Calculated properties

crystal; space group; method; average volume per atom [Å³/atom]
Ta4NbWCN5; Pm, No. 6; DFT (PBE); 11.5